Computed values

| crystal | system | method | remark | result |
|---|---|---|---|---|
| reaction Ni(CH3CH(CH3)NCHCHNC(CH3)CH3)(iPr-dad)* → Ni(iPr-dad)* + CH3CH(CH3)NCHCHNC(CH3)CH3* on Al/Ni-terminated NiAl(110) | iPr-dad: 1,4-diisopropyl-1,4-diazabutadiene | RPBE//rev-vdW-DF2 | this method puts whole depositions too far uphill | reaction energy (each species adsorbed separately) -1.34 eV |
| gas-phase reaction ZnMe(OEt) → ZnHMe + MeCHO | - | transition-state theory on PBE0-D3(BJ) | not checked against measurements | log10 of the high-pressure rate constant in s⁻¹ (200 °C) -2.5; log10 of the high-pressure rate constant in s⁻¹ (300 °C) 0.3; log10 of the high-pressure rate constant in s⁻¹ (400 °C) 2.3 |